Simulation summary

compound & case & method & remark & force F exerted on the projectile [eV/Å] & d(projectile–nearest Se) [Å] & instantaneous penetration depth of the projectile from the topmost host atom (negative above it) [Å] \\
\hline
monolayer of WSe2 & one impact of a neutral 5 eV O atom, incident along the normal, on a line that passes 0.51 Å from Se at the top and 1.48 Å from W 1.7 Å below the top, slab at 0 K, at the moment of the greatest force on the projectile & r²SCAN molecular dynamics & one trajectory, not a mean & 42.2 & 1.29 & -1.17 \\